First-principles data

Calculations on C14H14Cl2N2OZn (space group P-1, triclinic) (at 1 GPa) with HSE06+D3(BJ) (remark: doubtful: the cell isn't fully relaxed) yield a calculated band gap of 2.68 eV.